[r²SCAN, from the optical spectrum] NaPt₆Ge₄ (P6̄m2, #187), wavelength: 633, thickness: 10: plasma energy of the free electrons = 3.50 eV